We ran PBEsol on InGaAl2N4 [I-42m] (-1.2% biaxial strain in the (001) plane) (remark: without LO-TO splitting) and found that its highest optical phonon frequency at Γ is 673 1/cm.